DFT results

Compound & Space group & System & Functional & Substitution energy [eV] \\
\hline
Mg4Ag3Au & No. 229 & magnesium-site cadmium (Cd_Mg), 1-in-16 replacement & PBEsol & 0.4 \\